Q: What does r2SCAN+rVV10//rev-vdW-DF2 give for H* on Ru(0001) with 12.6 pre-adsorbed O* per nm² (1.59 nm² cell) (remark: the same calculation in rev-vdW-DF2 missed its lab check on clean surfaces)?
A: The formation energy referenced to gas-phase H₂ is -0.24 eV.